DFT (r2SCAN) gives Fe₇Pd₃ (#129) a density of 9.14 g/cm³, an energy above competing phases of -2 meV/atom, a cohesive energy of 4.58 eV/atom and a states at Fermi level of 0.54 per eV per atom.
DFT (r2SCAN) predicts that TlZr₂S₄ (#11) has a net moment of 0.00 μB/atom.
DFT (r2SCAN) predicts that fergusonite lutetium tantalate (#15) has a bulk modulus of 174 GPa.
DFT (r2SCAN) gives Nb₃Cu₂Tl₂ (#10) a density of 9.82 g/cm³, an energy above competing phases of 98 meV/atom, a cohesive energy of 4.38 eV/atom and a states at Fermi level of 0.70 per eV per atom.
DFT (r2SCAN) gives a BaSr₂GeO₅(211) slab (#140) (remark: perhaps lowered by a distortion) a surface energy of 1.08 J/m2.
DFT-PBEsol gives an ErRh₃Be₂(001) slab (#74) a work function of 4.28 eV.
DFT (r2SCAN) gives the (11-1) surface of Ag10Si4O13 (P-1) a surface energy of 0.64 J/m2.
DFT (r2SCAN) gives Na₆WN₄ (#137) an energy of formation of -0.43 eV/atom.